Formula, Symmetry, Functional, Formation energy from the elements [eV atom⁻¹]
Ag2TbGdTe4, No. 35, r²SCAN+rVV10, -1.07
Fe2Zr2Si2C, No. 12, r2SCAN, -0.64